First-principles data

hexagonal Sb₂Te [P-3m1, #164], niobium substitutional on antimony (Nb_Sb) (site 3 of 3), on 1 of 24 sublattice sites by r2SCAN+rVV10 => DOS near EF (about ±0.4 eV) 0.309 states/eV per atom